{"compound": "Ti3SnO8", "space_group": "Immm", "method": "G0W0 with the Bethe-Salpeter equation (from r²SCAN)", "calculated optical energy gap from BSE on top of G0W0 [eV]": 3.19, "energy of the lowest-lying direct excitonic state at the G₀W₀+BSE level [eV]": 3.19, "calculated binding energy of the exciton associated with the optical gap [eV]": 0.27}
{"compound": "Hf₃NZr", "space_group": "No. 8", "method": "r²SCAN", "formation energy [eV atom⁻¹]": -0.84}
{"compound": "Cd₃MgSe₄", "space_group": "No. 215", "method": "the study of doping limits (r²SCAN+rVV10, against HSE06's band edges)", "n-type doping limit below the conduction band minimum [eV]": -0.63, "E_pin(p-type) − E_VBM [eV]": 0.08, "lower of the two doping limits, each measured into the gap from its band edge [eV]": -0.63}
{"compound": "Sn4SI6", "space_group": "C2/m", "system": "(001) surface", "method": "r²SCAN+rVV10", "surface energy per unit area [J/m^2]": 0.19}